Calculated properties

At the revTPSS level, hafnium nickel silicide (HfNi₂Si₂) [I4/mmm, no. 139] (+1% uniaxial strain along [001]) shows a density of states within about 0.2 eV of the Fermi level of 0.550 states/eV per atom, an energy relative to the unstrained cell of 0.627 meV/atom and a uniaxial stress, positive in tension of 1.727 GPa. At the DFT-LDA level, tetragonal yttrium oxyfluoride (+4.5% shear strain between [110] and [001]) shows an energy relative to the unstrained cell of 3.515 meV/atom and a shear stress of 1.962 GPa. According to PET-MAD-S 1.6 (machine-learned potential), the Ti-W-In compound Ti₃WIn₂ [P4/mmm, no. 123] has a volume of 18.0 Å³/atom. At the r2SCAN meta-GGA level, InGaAl₄P₂As₄ [Cm, no. 8] (+3% biaxial strain in the (100) plane) shows a volume of 23.9 Å³/atom. According to GGA-PBEsol, cadmium magnesium selenide (CdMg₂Se₃) [Immm, no. 71] (remark: doubtful) has a mean electronic relative permittivity of 8.233 and a long-wavelength refractive index (mean over directions) of 2.869. At the r2SCAN meta-GGA level, WMoSi₂C₄ [P3m1, no. 156] shows an energy of formation of 0.12 eV/atom. According to SevenNet-l3i5 (machine-learned potential), Ag₂MgSiTe₄ [I-42m, no. 121] has a volume of 32.2 Å³/atom. According to HSE06 hybrid DFT, RuO₂ (ruthenium dioxide) [P4₂/mnm, no. 136] (-1.5% biaxial strain in the (001) plane) has a density of states within about 0.2 eV of the Fermi level of 0.173 states/eV per atom, an energy relative to the unstrained cell of 7.353 meV/atom and a mean in-plane stress, positive in tension of -7.836 GPa.